| Compound | System | Method | Remark | Result |
|---|---|---|---|---|
| the aqueous cleavage of the Si-O bond of Si(OH)2F-OSi(OH)3 (a cluster model of SiO2) by HF with HCl | 3 further explicit waters, etchant at 1 mol/L, its parts already together, associative path | PBE0-D3(BJ)/SMD//B3LYP-D4 | this method missed its lab check; in ωB97M-V/SMD it lies below a neighboring minimum, so is no barrier from that side | relative free energy of the second transition structure (H transfer) at 25 °C, with the sum of the isolated reactants set to zero 20.5 kJ/mol |
| vacuum-separated ZrO2 (110) slab containing 8 cation layers and constructed from the monoclinic structure (space group P21/c) | each surface carrying 2 added H2O per 39 Å² | r²SCAN+rVV10 | not checked against measurements | mean d(M–H2O) for surface H2O bonded to 1 cation 2.27 Å; average net charge from Bader analysis of surface H2O coordinated to 1 metal center 0.01 e |